crystal, system, theory, remark, q_Bader(Al) [e], total ligand charge from Bader analysis [e], outward shift of the Al atom [Å], shortest Al–surface bond length [Å], "remaining surface coordination of the Al atom, ligands excluded"
amorphous Al2O3 with 7.2 F per nm², "top Al atom (originally bonded to 2 O and 2 F) carrying 3 I (the surface has 3 F fewer), 1.11 nm² cell", r2SCAN+rVV10, "a state may be metastable; one patch of a glass that a learned potential made; the surface is metastable, as it has a lower form", 2.32, -2.16, 1.03, 1.84, 1
AlF3 in the amorphous phase, "top Al atom (originally bonded to 5 F) carrying 3 Br (the surface has 3 F fewer), lateral cell area of 1.39 nm²", r2SCAN+rVV10, a state may be metastable; one site of one small amorphous model, 2.50, -2.30, 0.52, 1.84, 2